elementary step HCl* → Cl* + H* on O/Ir(111) (O precoverage 5.8 nm⁻²), lateral cell area: 1.03 nm² by harmonic transition-state theory on rev-vdW-DF2 (remark: this method missed its lab check on clean surfaces' barriers; any barrier to entering the layer is left out) → log10 of the reaction probability per collision from the gas (300 °C, if the layer doesn't block it) -0.1
the reaction CH3CH(CH3)OH* → CH3CH(CH2)OH* + H* on Ru(0001) precovered with 1.9 (EtCp) per nm², 1.59 nm² cell by harmonic transition-state theory on rev-vdW-DF2 (remark: this method missed its lab check on clean surfaces' barriers; any barrier to entering the layer is left out; may be too fast, as any rise to the separated fragments isn't counted) → log10 of the reaction probability per collision from the gas (300 °C, if the layer doesn't block it) -4.8
dissociation of adsorbed H$_2$O into adsorbed OH and H on CH$_2$CHCH$_2$-precovered Mo(110) (2.7 CH$_2$CHCH$_2$ per nm²), lateral cell area: 1.12 nm² by harmonic transition-state theory on rev-vdW-DF2 (remark: this method missed its lab check on clean surfaces' barriers; any barrier to entering the layer is left out) → log10 of the reaction probability per collision from the gas (300 °C, if the layer doesn't block it) -0.3
elementary step O$_2$* → 2O* on Rh(111) in the presence of 3.0 CH$_2$CHCH$_2$* per nm², lateral cell area: 1.01 nm² by harmonic transition-state theory on optB88-vdW//rev-vdW-DF2 (remark: the same calculation in rev-vdW-DF2 missed its lab check on clean surfaces' barriers; any barrier to entering the layer is left out) → log10 of the reaction probability per collision from the gas (300 °C, if the layer doesn't block it) 0.0